Compound & Method & Remark & Result \\
\hline
Ru/ML-WS2 (single adatom) at 1.5% biaxial tension & r²SCAN+rVV10 & - & shortest distance to an S atom at the most stable adsorption site 2.27 Å; height above the topmost atom of the clean surface at the most stable adsorption site 1.20 Å; net Bader charge at the lowest-energy adsorption site 0.38 e; adatom spin moment magnitude (Hirshfeld) at the preferred adsorption site 1.42 μ_B \\
Ge/1T-SnS2 monolayer (single adatom) & r²SCAN+rVV10 & may depend on the cell and k-mesh & nearest S neighbor distance in the transition-state geometry of the most favorable hop 2.37 Å; saddle-point height over the outermost atom of the clean surface, lowest-energy hopping path 1.50 Å; Bader charge in the transition state (TS) of the easiest hop 0.80 e; absolute Hirshfeld spin moment of the adatom at the saddle point of the easiest hop 0.26 μ_B \\
In/1T-ZrS2 monolayer (single adatom) & r²SCAN+rVV10 & may depend on the cell and k-mesh & nearest S neighbor distance in the transition-state geometry of the most favorable hop 2.79 Å; saddle-point height over the outermost atom of the clean surface, lowest-energy hopping path 2.07 Å; Bader charge in the transition state (TS) of the easiest hop 0.74 e; absolute Hirshfeld spin moment of the adatom at the saddle point of the easiest hop 0.00 μ_B \\